Calculated properties

ωB97X-D3(BJ) run on gaseous GeH(OH)2⁺, singlet, cation of: hydridodihydroxogermanium finished: centre-to-ligand Ge–H distance = 1.509 Å, centre-to-ligand Ge–O distance = 1.699 Å, smallest angle subtended at germanium by its hydrogen and oxygen neighbours = 118 °, maximum H-Ge-O angle = 127 °, oxygen–germanium–oxygen angle = 114 °
harmonic transition-state theory on optB88-vdW//rev-vdW-DF2 run on reaction Ti(CH3CH(CH3)O)3(NH)* + H* → Ti(CH3CH(CH3)O)2(NH)* + CH3CH(CH3)OH* on N/Ti-terminated TiN(100) (remark: the same calculation in rev-vdW-DF2 missed its lab check on barriers; the saddle is only one stage's, and another may be higher; DFT didn't follow the whole path) finished: log10 of the forward rate constant in s⁻¹ at 200 °C, per site at unit coverages = -3.5, log10 of the forward rate constant in s⁻¹ at 300 °C, per site at unit coverages = -0.6, log10 of the forward rate constant in s⁻¹ at 400 °C, per site at unit coverages = 1.5, log10 k_b (s⁻¹ per site, unit coverages) at 300 °C = 10.9
r2SCAN-D4//ωB97X-D3(BJ) run on SiClBrI⁺ formation from gas-phase SiHClBrI (e⁻ + SiHClBrI → SiClBrI⁺ + H + 2e⁻) (remark: not checked against measurements) finished: 0 K thermochemical limit for the reaction = 11.12 eV
ωB97X-D3(BJ) run on gaseous InH(OH), name: hydrido(hydroxo)indium finished: harmonic vibrational wavenumber (mode 1 of 6, in increasing order) = 371 cm-1, harmonic vibrational wavenumber (mode 2 of 6, in increasing order) = 424 cm-1, harmonic vibrational wavenumber (mode 3 of 6, in increasing order) = 578 cm-1, harmonic vibrational wavenumber (mode 4 of 6, in increasing order) = 740 cm-1, harmonic vibrational wavenumber (mode 5 of 6, in increasing order) = 1645 cm-1, harmonic vibrational wavenumber (mode 6 of 6, in increasing order) = 3903 cm-1
ωB97M-V//ωB97X-D3(BJ) run on gas-phase dissociative electron attachment e⁻ + PCl2(OiPr) → PCl2 + OiPr⁻ (remark: not checked against measurements) finished: 0 K thermochemical limit for the reaction = 2.14 eV
transition-state theory on r2SCAN+rVV10 run on Cu(111) (clean surface), reaction Ru(EtCp)2 → C14H17Ru* + H* (by C-H scission; Ru(EtCp)2 = bis(ethylcyclopentadienyl)ruthenium) at a full inhibitor layer of hexafluoroacetylacetone (enol) (bound by Hhfac → C5HO2F6* + ½ H2; 2.7 per nm²), 1.48 nm² surface unit cell, gas-phase pressure of 10 Pa (remark: not checked against measurements; assumes that the H is carried off; the inhibitors move aside, over an unknown barrier; with estimated vibrations) finished: log10 of the net rate per site in s⁻¹ at 150 °C, ignoring competing reactions = -8.7, log10 of the net rate per site in s⁻¹ at 250 °C, ignoring competing reactions = -7.2, log10 of the net rate per site in s⁻¹ at 350 °C, ignoring competing reactions = -6.1
optB88-vdW//rev-vdW-DF2 run on AlHI(a) → AlI(a) + H(a) on the Mo(110) facet (remark: this method puts whole depositions too far uphill; an adsorbate has partly split) finished: reaction energy E_rxn, non-interacting separate adsorbates = -0.23 eV
r2SCAN+rVV10 run on hydroxylated m-ZrO2(-111) (4.5 bridging OH nm⁻²), reaction O-H* + SiH(NMe2)3 → O-SiH(NMe2)2* + HNMe2 (first ligand exchange), 1.33 nm² simulation cell (remark: a more strongly bound state lies off this path) finished: difference in zero-point energy between the transition state and the adsorbed state = 0.05 eV, zero-point correction to E_ads before reaction = 0.01 eV
LAK on r2SCAN geometries run on In-Zn-O in the amorphous phase (In:Zn at. ratio 5:1), O atom (bonded to 2 In and 2 Zn at 1.98 to 2.34 Å), quenched sample no. 1, free of defects (remark: such values missed their lab check; a learned potential made the glass) finished: ¹⁷O quadrupole coupling constant (C_Q) = 2.66 MHz
rev-vdW-DF2//r2SCAN+rVV10 run on methylated amorphous SiO2 (a model of SiOCH), with 2.8 Si-CH3 and 1.4 OH per nm², inhibitor layer of (diethylamino)trimethylsilane (bound by SiMe3(NEt2) + H* → SiC3H9* + C4H11N), 1.45 nm² cell (remark: r2SCAN+rVV10 missed its lab check on layers' densities and losses; another form might fill its gaps; one patch of a glass that a learned potential made; the slab may have a lower form) finished: incremental reaction energy per molecule from 0 to 0.7 molecules per nm² = -1.00 eV, incremental reaction energy per molecule from 0.7 to 1.4 molecules per nm² = 0.26 eV
r²SCAN run on fcc Rh Σ9 (221)[1-10] symmetrical tilt grain boundary containing P, interstitial segregant, 4.62 atoms/nm² of boundary finished: closest P-Rh approach = 2.24 Å, shortest P–P interatomic distance = 2.69 Å, Bader-analysis charge state of the phosphorus solute (negative = electrons gained) = 0.18 e, segregation-induced normal expansion of the grain boundary, relative to the undecorated boundary = 0.41 Å
HSE run on wurtzite ZnO with Mg on 66.7% of the cation sites, stress-free, one quasi-random Mg32Zn16O48 cell, single domain (remark: not checked against measurements) finished: stress-form piezoelectric constant (e33) = 1.53 C m⁻², stress-form piezoelectric constant (e31) = -0.62 C m⁻², stress-form piezoelectric constant (e15) = -0.41 C m⁻², e31,f = -1.49 C m⁻²
scalar-relativistic r2SCAN run on pair of neutral Zn and Br atoms in vacuum, lowest electronic state found, unrestricted calculation finished: net unpaired electron count at an internuclear distance of 1.2 Å = 1, net unpaired electron count at an internuclear distance of 1.3 Å = 1, net unpaired electron count at an internuclear distance of 1.4 Å = 1, net unpaired electron count at an internuclear distance of 1.5 Å = 1, net unpaired electron count at an internuclear distance of 1.6 Å = 1, net unpaired electron count at an internuclear distance of 1.8 Å = 1
rev-vdW-DF2//r2SCAN+rVV10 run on Si0.5Ge0.5(100) (2×1) reconstruction with one Cl on each atom of the dimers, etch step (*Si)2(*SiCl)GeCl + HCl(g) → (*Si)2GeCl2 + *SiHCl (HCl breaking the Ge-Si dimer bond), Ge site with initial d(Ge–Cl) = 2.16 Å and d(Ge–Si) = 2.40, 2.41, 2.46 Å, 1.22 nm² supercell (remark: r2SCAN+rVV10 missed its lab check on barriers; one random arrangement of the alloy) finished: intrinsic activation energy (relative to the adsorbed reactant) = 1.57 eV, transition-state energy vs. reactants at infinite separation = 1.42 eV, E_b,rev = 1.18 eV, effective activation energy E_a,eff (largest uphill climb from any state to a later one) = 1.57 eV
B2GP-PLYP-D3(BJ)//ωB97X-D3(BJ) run on gas-phase dissociative electron attachment e⁻ + PhCF3 → C7H5F2 (SMILES F[C](F)c1ccccc1) + F⁻, parent molecule: trifluoromethylbenzene (remark: not checked against measurements; spin-contaminated) finished: 0 K thermochemical limit for the reaction = 1.79 eV
RPBE ΔSCF on r2SCAN+rVV10 geometries run on gaseous bis(trimethylsilyl)tellurium (Te(SiMe3)2), Te atom (bonded to 2 Si), free molecule (remark: its lab check passed, but lacked some of these elements) finished: core-level Te 3d5/2 binding-energy shift (relative to Te bonded to 2 C in gaseous TeEt2) = -0.87 eV
LAK on r2SCAN geometries run on In-Zn-O in the amorphous phase (In:Zn at. ratio 2:1), O atom (bonded to 4 In; 2.85 Å from the defect) at an O vacancy holding one H (charge +1; as H on metal; the missing O was bonded to 3 In; nearest metals In at 1.8 Å, In at 2.1 Å, In at 3.5 Å, In at 3.6 Å and In at 3.6 Å) (remark: such values missed their lab check; a learned potential made the glass; includes a lasting rearrangement of the glass) finished: ¹⁷O quadrupole coupling constant (C_Q) = 2.63 MHz
LAK on r2SCAN geometries run on In2O3 in the amorphous phase, O atom (bonded to 3 In; 2.97 Å from the defect) at an O vacancy (charge +2; the missing O was bonded to 4 In; nearest metals In at 2.5 Å, In at 2.6 Å, In at 2.6 Å, In at 2.8 Å and In at 3.3 Å) (remark: such values missed their lab check; a learned potential made the glass) finished: ¹⁷O quadrupole coupling constant (C_Q) = 3.19 MHz
PBEsol on HSE06 geometries run on β-Si3N4, P(Si) center, charge -2, spin 1/2, about C1 symmetry, nucleus: Si with 4 N at 1.72 to 1.75 Å, 2.89 Å from the atom with the most spin, mean of 2 alike (remark: this charge is never the stable one) finished: atomic spin population (Voronoi partitioning) = 0.014 electrons
HSE run on A-La2O3, N(O)-N(O) complex, lowest formation energy configuration for each q (remark: the supercell may bias an open shell's anisotropy; not checked against measurements) finished: formation energy relative to the unstrained crystal at -1.5% hydrostatic volume strain, charge +2, Fermi energy at the valence band edge = 183 meV, formation energy relative to the unstrained crystal at +1.5% hydrostatic volume strain, charge +2, Fermi energy at the valence band edge = -185 meV, ΔE_form (-2% biaxial strain, (001) plane, q = +2, E_F at VBM) = 296 meV, ΔE_form (+2% biaxial strain, (001) plane, q = +2, E_F at VBM) = -140 meV, formation energy at -1% strain under [100] uniaxial stress relative to the unstrained crystal, charge state +2, energetically most favourable orientation, Fermi level at the valence band maximum = 72 meV, formation energy at +1% strain under [100] uniaxial stress relative to the unstrained crystal, charge state +2, energetically most favourable orientation, Fermi level at the valence band maximum = -3 meV
r2SCAN + SOC + Boltzmann transport with a constant relaxation time run on Zr5Sn3 (P63/mcm), r2SCAN structure (remark: the same calculation in r2SCAN missed its lab check on Hall coefficients for a constant mean free path; a component's sign depends on the scattering that is assumed) finished: low-field ordinary Hall constant at 295 K for a field applied along the a direction (positive if hole-like) = 1.35 ×10⁻¹⁰ m³/C, normal Hall coefficient at 295 K in a weak magnetic field parallel to c (negative for n-type conduction) = 15.6 ×10⁻¹⁰ m³/C, ordinary Hall effect (OHE) coefficient averaged over orientations at 295 K (weak field, negative for electrons) = 6.10 ×10⁻¹⁰ m³/C
HSE run on diamond cubic Si (Fd-3m, #227), Cu(Si) center, lowest formation energy configuration for each q (remark: the spin is unsure; it may have changed its form) finished: (+1/0) charge transition level above the VBM at +1% strain under uniaxial stress along [110], most favorable defect orientation = 0.100 eV
rev-vdW-DF2 run on WI3/W(110) (remark: this method missed its lab check; a bond is so stretched that an adsorbate may be little more than its pieces; some starts fell apart, so it may be short-lived) finished: adsorption energy, with more negative values meaning stronger binding = -7.43 eV, energy of formation from W(s), HI(g) and H2(g) = -5.53 eV
r²SCAN run on Si3Ge (P-4m2) doped with bismuth to 7.5×10²⁰ cm⁻³ (2.08% of the silicon sites), ordered alloy, periodic array of neutral dopants, site beside 2 Si and 2 Ge, at the undoped r2SCAN lattice, site symmetry mm2, no spin-orbit coupling (remark: the same calculation in HSE06 missed its lab check; another form is close in energy, and other methods may prefer it) finished: electron optical mass parallel to c for the rigid-band host at equal carrier concentration = 0.426 m_e, m_opt,⊥c (undoped host, RBA, matched electron concentration) = 0.453 m_e